First-principles data

MnFe₂Ga₃ (Cmmm), Ru substituting for Fe, 1 in 12 by DFT (r2SCAN) → substitution energy E_sub -0.07 eV
AuAg₃ (I4/mmm), neutral vacancy on the Ag sublattice (site 1 of 2), 32-atom cell by mBEEF → mean density of states in a window of roughly ±0.4 eV centred on EF 0.261 states/eV per atom
FeCo₆Ge (P6̄m2), neutral H in an interstitial position, 24-atom cell by r2SCAN+rVV10 → mean density of states in a window of roughly ±0.4 eV centred on EF 0.837 states/eV per atom, spin polarization near EF -65.71 %, net magnetic moment of the simulation cell (spin only) 38.09 μB, maximum atom-resolved spin moment 2.961 μB
Heusler NbNi₂Sn by DFT (LDA) → mean density of states in a window of roughly ±0.4 eV centred on EF 0.741 states/eV per atom
Mg₂HfZn₃, slab model of the (101) surface, about 12 Å thick ({310} on the underlying cubic axes), with Li for the outermost Mg by optB88-vdW → E_vac − EF 3.09 eV
YB₂C₂ (I4/mcm), Sr substituting for Y, 1 in 8 by optB88-vdW → mean density of states in a window of roughly ±0.4 eV centred on EF 0.166 states/eV per atom
Li₂PbGeSe₄ (I4̄2m) by DFT-PBEsol (remark: without LO-TO splitting) → highest optical phonon frequency at Γ 370 1/cm
LaPdAuSn2 (P4/nmm) by DFT (r2SCAN) → cell volume per atom 23.5 Å³/atom
VMo₃Ga₂C₂ (P3m1), neutral antisite C on the Ga sublattice (next to 6 Ga and 6 Mo), 32-atom cell by DFT-PBEsol → mean density of states in a window of roughly ±0.4 eV centred on EF 0.573 states/eV per atom
NaHgPS4 (I-4) by DFT (r2SCAN) (remark: without LO-TO splitting) → highest optical phonon frequency at Γ 537 1/cm
HfNb₂Se₆ (C2/m), nanosheet, 1 layer by rev-vdW-DF2 → E_vac − EF 5.26 eV
V₄MoIr₅ (P4/mmm) by DFT-PBEsol → cell volume per atom 13.7 Å³/atom
La₃CSb (P6₃/mmc), Pb substituting for Sb, 1 in 6 by DFT (r2SCAN) → mean density of states in a window of roughly ±0.4 eV centred on EF 0.800 states/eV per atom
Ti₃Pt₄Si₄ (C2/m), neutral vacancy on the Ti sublattice (14-fold site), 33-atom cell, from the pure elements by PET-OMAD-S (machine-learned potential) → energy of formation 1.58 eV
Ni₈In₂Bi (P4/mmm), Co substituting for Ni (site 2 of 3), 1 in 32 by DFT (r2SCAN) → substitution energy E_sub 0.35 eV
RuRhTe₄ (P2₁/c), neutral vacancy on the Ru sublattice, 24-atom cell, from the pure elements by PET-OMat-S (machine-learned potential) → energy of formation 0.93 eV
Ta3Nb2W5 (P2/m), neutral Nb-on-W antisite (next to 2 Nb, 2 Ta and 4 W), 40-atom cell, from the pure elements by rev-vdW-DF2 (remark: doubtful: it includes the strain energy of another functional's geometry) → energy of formation 0.14 eV
Li₃Tl (Fm3̄m) by r2SCAN+SOC → mean density of states in a window of roughly ±0.4 eV centred on EF 0.380 states/eV per atom
Sr3YZn4 (P4/mmm), (110) surface, 10.6 Å film by vdW-DF-C09 (remark: doubtful: it includes the strain energy of another functional's geometry) → surface energy σ 1.08 J m-2
BaSnNb2O8 (C2/m), (100) surface, 4.5 Å film by HSE03 → calculated Eg (direct) 3.059 eV
MgLa₂Zn (P4/mmm), Y substituting for La, 1 in 16 by hybrid DFT (HSE06) → substitution energy E_sub 0.08 eV
AgCN4H4 (P-1), neutral N-on-Ag antisite, 40-atom cell, from the pure elements by r2SCAN+D3(BJ) → energy of formation 3.69 eV
Ba₂BiTaO₆ (R3̄), Zr substituting for Bi, 1 in 4 by DFT (r2SCAN) → substitution energy E_sub -5.17 eV
AlAs (P4₂/mnm), Ge substituting for As, 1 in 16 by DFT (r2SCAN) → substitution energy E_sub 2.18 eV
Cs₂BaI₄ (C2/m), (010) surface plane, 7.6 Å film by HISS → conduction band minimum below the vacuum level 1.92 eV
PtGaSi (P4/nmm), (101) surface plane, 10.1 Å film by rev-vdW-DF2 → E_vac − EF 4.90 eV
Mg₂AgGaSeS₃ (Cm) by TASK → optical absorption threshold at 10 per micron 4.133 eV, R at 589 nm 13.04 %, n at 589 nm 2.130, k (589 nm) 0.000, n at 193 nm 2.434, k (193 nm) 0.847
SnSi₃C (Cm) by r2SCAN-L (remark: doubtful: it includes the strain energy of another functional's geometry) → formation energy 0.37 eV/atom
Pb₃Sn₂HgTe₆ (Pm), Sb substituting for Te (next to 5 Pb and 1 Sn), 1 in 12 by DFT (LDA) (remark: doubtful: it includes the strain energy of another functional's geometry) → substitution energy E_sub 0.81 eV
Zr2Sn3S5Se5 (P3m1), neutral Zr vacancy (next to 3 S and 3 Se), 45-atom cell, from the pure elements by HSE06+D3(BJ) (remark: doubtful: it includes the strain energy of another functional's geometry) → energy of formation 7.26 eV
B19 TiPt, Zr substituting for Ti, 25% Zr by DFT-PBEsol → mean density of states in a window of roughly ±0.4 eV centred on EF 0.957 states/eV per atom
Sc₆Al₂PO₁₁ (P1), middle pair by HSEsol → calculated width of the largest electronic gap close to EF 2.698 eV, calculated HOMO-LUMO energy gap ΔEHL 2.698 eV